Q: What does HSE06-D3//r2SCAN+rVV10 give for AlMe2(OiPr) adsorbed on bare Cu2O(111) (0.81 intact molecules per nm²) (remark: not checked against measurements; counts from the monomer, though the vapour can be largely dimers; at best metastable, as a reacted form is lower in r2SCAN+rVV10)?
A: The adsorption energy (negative if bound) is -3.38 eV.

Q: What does LDA give for the Ruddlesden-Popper phase Ba₄Zr₃O₁₀ ((001) film, in-plane biaxial strain of 0%, space group No. 64 (Cmce), axes of the ideal parent RP cell, a ≤ b) (remark: the same calculation in r2SCAN+rVV10 missed its lab check; its symmetry isn't settled; r2SCAN+rVV10 missed a lab check of how strain shifts anatase's soft mode)?
A: The soft-mode frequency along a is 99 cm-1, the soft-mode frequency along b is 99 cm-1, the soft-mode frequency along c is 133 cm-1, the soft-mode share of the ionic permittivity along a is 0.39, the soft-mode share of the ionic permittivity along b is 0.39 and the soft-mode share of the ionic permittivity along c is 0.45.

Q: What does B2GP-PLYP-D3(BJ)//ωB97X-D3(BJ) give for the gas-phase dissociative ionization e⁻ + Mg(NMe2)2 → Mg(NMe2) + NMe2⁺ (rearranged) + 2 e⁻ (remark: not checked against measurements)?
A: The thermochemical threshold energy at 0 K is 8.57 eV.

Q: What does HSE06 ΔSCF on r2SCAN geometries give for an In atom (neighbours O at 2.07, 2.10, 2.12, 2.20, 2.21 and 2.44 Å; nearest metal Zn at 3.08 Å) in amorphous ternary oxide containing indium and zinc in a mole ratio of 2 to 1 (no defects, quench #3) (remark: not checked against measurements; a learned potential made the glass)?
A: The core-level In 3d binding-energy shift (relative to its element's mean in the defect-free film) is -0.41 eV.

Q: What does HSE give for Mg on B's site next to interstitial H in h-BN (space group P63/mmc) (at the measured lattice, charge -1, spin 1/2, about Cs symmetry, nucleus: H with 1 N at 1.02 Å and 1 Mg at 2.07 Å, part of the defect, 4.12 Å from the atom with the most spin) (remark: this charge is never the stable one)?
A: The isotropic ¹H hyperfine coupling a is -2.02 MHz, the axial ¹H hyperfine coupling b (A∥ = a + 2b) is 2.24 MHz and the net spin on the atom (in its Voronoi cell) is 0.003 electrons.

Task: estimate the r2SCAN ΔSCF on r2SCAN+rVV10 geometries result for a C atom (bonded to 2 H, N and C; one of 4 alike) of intact adsorbed Hf(NEtMe)4 on amorphous Al₂O₃ surface with OH at an areal density of 7.2 nm⁻² (adsorbate coverage of 0.45 per nm²) (remark: its lab check passed, but had no case like this; one small patch, and a learned potential made the glass; the surface is metastable, as it has a lower form; at best metastable, as a reacted form is lower).
Answer: core-level C 1s binding energy (from the vacuum level of the adsorbate-free surface, calibrated to one measured line) 290.59 eV

Q: What does r2SCAN ΔSCF on HSE06 geometries give for an O atom (bonded to 3 Al at 1.77 to 1.83 Å; 1.9 Å from the defect's centre; 3.2 Å into the amorphous Al2O3 from the interface) at an O vacancy (charge +2; 4.2 Å into the amorphous Al2O3 from the interface) in a stack of a-ZrO₂ on a-Al₂O₃ (remark: atoms' shifts narrowly missed their lab check; one small model of the interface; includes a wider rearrangement of the stack; includes this model's interface dipole)?
A: The core-level O 1s binding-energy shift (relative to the mean line inside the amorphous ZrO2 without the defect) is 1.47 eV.

Task: estimate the HSE06 ΔSCF on r2SCAN+rVV10 geometries result for an O atom (bonded to C, and to La of the surface; accepting an H bond from O) of intact adsorbed hexafluoroacetylacetone (enol) on clean h-La₂O₃(0001) surface (adsorbate coverage of 0.83 per nm²) (remark: not checked against measurements; a little less sure, as it converged slowly).
Answer: core-level O 1s binding-energy shift (relative to O bonded to C in gaseous Hhfac) -3.02 eV